crystal, space group, system, method, result, experiment
B2PSb, R3m, -, PBEsol, elastic constant C33 320.1 GPa; elastic constant C44 96.97 GPa; Poisson's ratio (Hill average) 0.175; Vickers hardness (empirical estimate) 16.10 GPa; longitudinal speed of sound in a polycrystal 7.396 km/s; transverse speed of sound in a polycrystal 4.641 km/s, -
TiTa4Mn5, P4/mmm, -, PBEsol, elastic constant C33 463.1 GPa; elastic constant C44 77.49 GPa; Poisson's ratio (Hill average) 0.310; longitudinal speed of sound in a polycrystal 5.500 km/s; transverse speed of sound in a polycrystal 2.885 km/s; elastic Debye temperature 402.0 K, -
Bi2ZnHf6, P-62m, -, r2SCAN, elastic constant C33 157.1 GPa; elastic constant C44 71.42 GPa; Poisson's ratio (Hill average) 0.276; longitudinal speed of sound in a polycrystal 3.867 km/s; transverse speed of sound in a polycrystal 2.152 km/s; elastic Debye temperature 255.2 K, -
Ag3TeSe3Br, R3m, -, PBEsol, elastic constant C33 46.38 GPa; elastic constant C44 2.00 GPa; Poisson's ratio (Hill average) 0.444; longitudinal speed of sound in a polycrystal 2.765 km/s; transverse speed of sound in a polycrystal 0.877 km/s; elastic Debye temperature 98.72 K, -
AlGaNi2Sr, I-4m2, -, PBEsol, elastic constant C33 125.2 GPa; elastic constant C44 46.68 GPa; Poisson's ratio (Hill average) 0.327; longitudinal speed of sound in a polycrystal 4.744 km/s; transverse speed of sound in a polycrystal 2.403 km/s; elastic Debye temperature 310.4 K, -
Zn4SSeTe2, P-4m2, -, PBEsol, elastic constant C33 80.48 GPa; elastic constant C44 35.43 GPa; Poisson's ratio (Hill average) 0.303; longitudinal speed of sound in a polycrystal 4.199 km/s; transverse speed of sound in a polycrystal 2.233 km/s; elastic Debye temperature 256.6 K, -
La4InGaN2, P-6m2, on the lattice of Sc4InGaN2, PBEsol, elastic constant C33 348.1 GPa; elastic constant C44 36.33 GPa; Poisson's ratio (Hill average) 0.457; longitudinal speed of sound in a polycrystal 4.749 km/s; transverse speed of sound in a polycrystal 1.330 km/s; elastic Debye temperature 179.0 K, -
hexagonal tantalum diboride, -, -, PBEsol, elastic constant C33 480.0 GPa; elastic constant C44 222.7 GPa; Poisson's ratio (Hill average) 0.229; longitudinal speed of sound in a polycrystal 6.950 km/s; transverse speed of sound in a polycrystal 4.119 km/s; elastic Debye temperature 652.2 K, "Debye temperature = 452 K (calorimetric, low-temperature heat capacity)"
ZrInAl2, P4/mmm, -, PBEsol, elastic constant C33 168.7 GPa; elastic constant C44 54.75 GPa; Poisson's ratio (Hill average) 0.293; longitudinal speed of sound in a polycrystal 5.273 km/s; transverse speed of sound in a polycrystal 2.851 km/s; elastic Debye temperature 358.4 K, -
SrNa2O2, P-3m1, -, BLYP, elastic constant C33 90.22 GPa; elastic constant C44 46.08 GPa; Poisson's ratio (Hill average) 0.223; longitudinal speed of sound in a polycrystal 5.790 km/s; transverse speed of sound in a polycrystal 3.457 km/s; elastic Debye temperature 450.7 K, -
SrAg2S2, I4/mmm, -, PBEsol, elastic constant C33 114.9 GPa; elastic constant C44 7.60 GPa; Poisson's ratio (Hill average) 0.373; longitudinal speed of sound in a polycrystal 3.987 km/s; transverse speed of sound in a polycrystal 1.794 km/s; elastic Debye temperature 220.2 K, -
Cd2HgS2Se, P3m1, -, r2SCAN, elastic constant C33 88.88 GPa; elastic constant C44 13.45 GPa; Poisson's ratio (Hill average) 0.374; longitudinal speed of sound in a polycrystal 3.642 km/s; transverse speed of sound in a polycrystal 1.631 km/s; elastic Debye temperature 183.1 K, -
IrKTe2, R-3m, -, PBEsol, elastic constant C33 48.77 GPa; elastic constant C44 20.51 GPa; Poisson's ratio (Hill average) 0.269; longitudinal speed of sound in a polycrystal 3.350 km/s; transverse speed of sound in a polycrystal 1.883 km/s; elastic Debye temperature 207.0 K, -
KAcFeH6, P3m1, -, PBEsol, elastic constant C33 46.01 GPa; elastic constant C44 18.06 GPa; Poisson's ratio (Hill average) 0.238; longitudinal speed of sound in a polycrystal 3.644 km/s; transverse speed of sound in a polycrystal 2.137 km/s; elastic Debye temperature 317.5 K, -
Ga2CuPSe2, I-4m2, -, PBEsol, elastic constant C33 107.5 GPa; elastic constant C44 47.12 GPa; Poisson's ratio (Hill average) 0.294; longitudinal speed of sound in a polycrystal 4.890 km/s; transverse speed of sound in a polycrystal 2.642 km/s; elastic Debye temperature 318.1 K, -
ordered In0.25Al0.75N, R3m, -, PBEsol, elastic constant C33 397.2 GPa; elastic constant C44 74.44 GPa; Poisson's ratio (Hill average) 0.281; Vickers hardness (empirical estimate) 13.87 GPa; longitudinal speed of sound in a polycrystal 8.209 km/s; transverse speed of sound in a polycrystal 4.527 km/s, -
CaIn2Se4, P-42m, -, PBEsol, elastic constant C33 31.72 GPa; elastic constant C44 2.26 GPa; Poisson's ratio (Hill average) 0.404, -
Au2Nb3, I4/mmm, -, PBEsol, elastic constant C33 301.7 GPa; elastic constant C44 64.43 GPa; Poisson's ratio (Hill average) 0.348; longitudinal speed of sound in a polycrystal 4.681 km/s; transverse speed of sound in a polycrystal 2.259 km/s; elastic Debye temperature 292.5 K, -
Ir2Ru4Sc3Hf3, P4/mmm, -, PBEsol, elastic constant C33 347.4 GPa; elastic constant C44 83.37 GPa; Poisson's ratio (Hill average) 0.300; longitudinal speed of sound in a polycrystal 5.050 km/s; transverse speed of sound in a polycrystal 2.698 km/s; elastic Debye temperature 353.7 K, -
MgRuBa2N, P4/mmm, -, PBEsol, elastic constant C33 259.0 GPa; elastic constant C44 24.33 GPa; Poisson's ratio (Hill average) 0.298; longitudinal speed of sound in a polycrystal 4.079 km/s; transverse speed of sound in a polycrystal 2.187 km/s; elastic Debye temperature 248.0 K, -
ZnCuCaGe2, I-4m2, -, HSE06, elastic constant C33 148.9 GPa; elastic constant C44 52.41 GPa; Poisson's ratio (Hill average) 0.232; longitudinal speed of sound in a polycrystal 4.912 km/s; transverse speed of sound in a polycrystal 2.902 km/s; elastic Debye temperature 362.8 K, -
AgNiSr2, P63/mmc, -, r2SCAN, elastic constant C33 29.92 GPa; elastic constant C44 5.44 GPa; Poisson's ratio (Hill average) 0.330; longitudinal speed of sound in a polycrystal 2.935 km/s; transverse speed of sound in a polycrystal 1.480 km/s; elastic Debye temperature 154.1 K, -
Ag3Co2Sc3, P-62m, -, PBEsol, elastic constant C33 118.7 GPa; elastic constant C44 41.90 GPa; Poisson's ratio (Hill average) 0.341; longitudinal speed of sound in a polycrystal 4.698 km/s; transverse speed of sound in a polycrystal 2.310 km/s; elastic Debye temperature 303.0 K, -
Sc2CF2, P-3m1, -, vdW-DF-cx, elastic constant C33 31.87 GPa; elastic constant C44 42.53 GPa; Poisson's ratio (Hill average) 0.174; longitudinal speed of sound in a polycrystal 5.915 km/s; transverse speed of sound in a polycrystal 3.715 km/s; elastic Debye temperature 522.3 K, -
LaNbB4, P6/mmm, -, r2SCAN, elastic constant C33 390.5 GPa; elastic constant C44 196.4 GPa; Poisson's ratio (Hill average) 0.123; longitudinal speed of sound in a polycrystal 8.278 km/s; transverse speed of sound in a polycrystal 5.426 km/s; elastic Debye temperature 790.8 K, -
ZnNi3Sr2Ge4, P-4m2, with the lattice vectors of Sr2Pt3ZnGe4, r2SCAN, elastic constant C33 81.41 GPa; elastic constant C44 40.39 GPa; Poisson's ratio (Hill average) 0.239; longitudinal speed of sound in a polycrystal 3.971 km/s; transverse speed of sound in a polycrystal 2.325 km/s; elastic Debye temperature 284.0 K, -
In3LaMg4, P4/mmm, -, r2SCAN, elastic constant C33 78.77 GPa; elastic constant C44 30.34 GPa; Poisson's ratio (Hill average) 0.254; longitudinal speed of sound in a polycrystal 4.273 km/s; transverse speed of sound in a polycrystal 2.454 km/s; elastic Debye temperature 272.8 K, -
CuAg5, P4/mmm, -, PBEsol, elastic constant C33 136.5 GPa; elastic constant C44 49.59 GPa; Poisson's ratio (Hill average) 0.389; longitudinal speed of sound in a polycrystal 3.928 km/s; transverse speed of sound in a polycrystal 1.676 km/s; elastic Debye temperature 225.0 K, -
MgGaInSe4, R3m, -, PBEsol+D3, elastic constant C33 74.60 GPa; elastic constant C44 5.28 GPa; Poisson's ratio (Hill average) 0.402; longitudinal speed of sound in a polycrystal 3.613 km/s; transverse speed of sound in a polycrystal 1.466 km/s; elastic Debye temperature 168.6 K, -
PbPt5P, P4/mmm, -, PBEsol, elastic constant C33 285.0 GPa; elastic constant C44 0.84 GPa; Poisson's ratio (Hill average) 0.442; longitudinal speed of sound in a polycrystal 3.645 km/s; transverse speed of sound in a polycrystal 1.176 km/s; elastic Debye temperature 157.0 K, -
AlCd3Pt4, I4/mmm, -, r2SCAN, elastic constant C33 235.1 GPa; elastic constant C44 67.51 GPa; transverse speed of sound in a polycrystal 2.027 km/s; elastic Debye temperature 267.0 K, -
Bi3CuRh4La2, P-4m2, -, PBEsol, elastic constant C33 144.7 GPa; elastic constant C44 24.94 GPa; Poisson's ratio (Hill average) 0.410; longitudinal speed of sound in a polycrystal 3.680 km/s; transverse speed of sound in a polycrystal 1.436 km/s; elastic Debye temperature 174.6 K, -